DFT results

| Formula | Space group | Case | Functional | Result |
|---|---|---|---|---|
| YOBr | No. 166 | - | r2SCAN+D3(BJ) | second-order elastic constant C<sub>13</sub> 13.45 GPa; second-order elastic constant C<sub>33</sub> 41.45 GPa; second-order elastic constant C<sub>44</sub> 8.53 GPa; Poisson's ratio (Hill) 0.282 |
| HfSe3 | Cmcm | +1% biaxial strain in the (010) plane | rev-vdW-DF2 | volume per atom 24.1 Å^3/atom |
| K<sub>4</sub>Na<sub>2</sub>AsBi | No. 187 | - | PBEsol | frequency of the lowest Γ-point optical mode (negative values denote imaginary frequencies) 41.77 1/cm |
| Sc<sub>5</sub>Au<sub>3</sub> | No. 123 | - | r2SCAN | second-order elastic constant C<sub>33</sub> 98.19 GPa; second-order elastic constant C<sub>44</sub> 51.38 GPa; Poisson's ratio (Hill) 0.318; longitudinal sound speed in the polycrystalline material 4.042 km/s; transverse elastic wave velocity in the polycrystal 2.086 km/s; Debye temperature derived from elastic moduli 251.9 K |
| Sr<sub>4</sub>Ni<sub>3</sub>As | No. 25 | - | MACE-MPA-0 (machine-learned potential) | Hill shear modulus 17.72 GPa; Young's modulus (Voigt–Reuss–Hill average) 44.35 GPa; Poisson's ratio (Hill) 0.251; longitudinal sound speed in the polycrystalline material 3.384 km/s; transverse elastic wave velocity in the polycrystal 1.950 km/s; Debye temperature derived from elastic moduli 215.4 K |
| Ba<sub>2</sub>Au<sub>3</sub>Ge | No. 44 | - | MS-B86bl | calculated band-gap energy 0.00 eV |
| Pu4SeS3 | Pm-3m | - | r2SCAN | volume per atom 23.5 Å^3/atom |
| Pb<sub>3</sub>Si<sub>4</sub>C<sub>2</sub>Ge<sub>5</sub> | No. 160 | - | PBEsol | heat of formation 0.57 eV/atom |